Computed values

A surface Ru atom (bonded to 9 Ru, and to 2 C of the adsorbate; level with the adsorbate-free surface's top heavy atom; one of 2 alike) beside the adsorbed product of the step aniline → NHPh* + H* (aniline dissociates at a bond to H) on clean Ru(0001) surface (adsorption density 0.99 nm⁻²) was studied in PBEsol ΔSCF on r2SCAN+rVV10 geometries (remark: its lab check passed, but had no case like this; the product may have lower forms), where its Ru 3d5/2 BE (vs. EF, one-point calibration to experiment) equals 279.75 eV and its Ru 3d5/2 core-level shift with respect to the substrate line equals -0.24 eV.
Within PBEsol ΔSCF on r2SCAN+rVV10 geometries, a surface Ru atom (bonded to 6 Al and 4 Ru, and to Cl of the adsorbate; level with the adsorbate-free surface's top heavy atom; one of 4 alike) beside reacted PCl3 (split into P (on Al and Ru) and 3 × Cl (on Al and Ru)) on clean (110)-oriented RuAl surface (adsorption density 1.00 nm⁻²) (remark: its lab check passed, but had no case like this; its calibration, in a metal, may not carry over; other products may be lower) is found to have a Ru 3d5/2 BE (vs. EF, one-point calibration to experiment) of 278.68 eV.